Computed values

When MgSn5Se6 (C2/m) is calculated with r2SCAN, the formation energy is -0.56 eV/atom.